First-principles data

[r²SCAN] (001) perovskite cadmium hafnate surface: specific surface energy = 1.27 J/m^2
[r²SCAN+rVV10] RbIn3Mo12Se5S7 (Pm): total magnetic moment per atom = 0.00 μB/atom
[r²SCAN+U] BaMnF4 (Cmc21): formation energy from the elements = -3.58 eV/atom
[r²SCAN] SrRu2Sb2 (I4/mmm): density = 7.80 g/cm3, decomposition energy (negative if stable) = 48 meV/atom, cohesive energy (E_coh) = 4.40 eV/atom, density of states at the Fermi energy = 0.31 per eV per atom
[r²SCAN] Ba2Pd3Ag14 (R-3m): elastic shear modulus = 27 GPa, modulus of elasticity in tension = 73 GPa
[r²SCAN] SrCa2Al2N4 (C2): mean atomic volume = 13.9 Å^3/atom
[PET-OMat corrected by r²SCAN, by classical dynamics] samarium borate (C2/c), element: O, temperature: 1200, vacancies: 2: log₁₀ of the oxygen self-diffusion coefficient (or its upper limit) from molecular dynamics with a DFT-corrected interatomic potential at 1200 K with 2% of O sites vacant = -6.83 cm²/s, base-10 logarithm of the partial ionic conductivity of oxygen at 1200 K with 2% of O sites unoccupied (value or upper bound) = -1.54 log₁₀ of S/cm, activation energy of oxygen self-diffusion with 2% vacancies on the oxygen sublattice from molecular dynamics with a DFT-corrected interatomic potential = 0.69 eV
[r²SCAN+rVV10] CuZnI3 (C2221): density = 5.30 g/cm3, cohesive energy (E_coh) = 2.51 eV/atom
[r²SCAN+U] Na2NiIrO6 (R3): first-step weight loss due to O2 release = 2.0 %
[r²SCAN] CuScO3 (Pnma): theoretical min. direct gap = 1.09 eV
[HSE06] Y2SiTe4 (R-3m): theoretical min. direct gap = 1.50 eV, theoretical SOC-corrected band gap = 1.29 eV
[r²SCAN] (11-23) Zr2Fe3Pd surface (R-3m): specific surface energy = 2.18 J/m^2
[r²SCAN+U ΔSCF, scaled to measurement] N-wollastonite (YSiO2N) (C2/c): predicted lowest Ce³⁺ 4f → 5d excitation energy = 3.31 eV
[r²SCAN] Co5Ga (C2/m), (310) surface: work function φ = 4.92 eV
[r²SCAN] CeTh3O8 (Pm-3m): density = 9.30 g/cm3, decomposition energy (negative if stable) = 6 meV/atom, cohesive energy (E_coh) = 7.78 eV/atom
[HSE06] Hg3CdS4 (I-42m): theoretical min. direct gap = 0.82 eV, theoretical SOC-corrected band gap = 0.80 eV
[r²SCAN] Ba4Mg(CN2)4F2 (P2_1/c): formation energy from the elements = -1.44 eV/atom
[r²SCAN+rVV10] Cs2TlAlF6 (Fm-3m): elastic shear modulus = 19 GPa, modulus of elasticity in tension = 51 GPa
[r²SCAN] KBa3Sr4Ir4Ta4O24 (P-3m1) (remark: the magnetic order is undecided): maximum on-site magnetic moment = 0.18 μ_B, volume magnetization μ0M = 0.02 T, energy of the lowest non-ferromagnetic order relative to the ferromagnetic state = 0.0 meV per magnetic atom
[HSE06] La4RuW5O24 (P1): theoretical min. direct gap = 3.03 eV, theoretical SOC-corrected band gap = 2.57 eV, density = 6.30 g/cm3, decomposition energy (negative if stable) = 26 meV/atom
[PBEsol] (310) Ni3ZnN surface (Pm-3m), spin-paired calculation: work function φ = 4.84 eV
[r²SCAN] (10-10) NiSn surface (P6_3/mmc), slab: large: Ead of H using r²SCAN = -0.62 eV, ΔE_ads(CO) at the r²SCAN level = -1.61 eV, r2SCAN adsorption energy of H relative to that of CO = 0.99 eV
[r²SCAN] Zr7Nb2N9 (Fm-3m): elastic shear modulus = 133 GPa, modulus of elasticity in tension = 343 GPa
[r²SCAN] MgRh2Ga (P63/mmc), (0001) surface: work function φ = 3.57 eV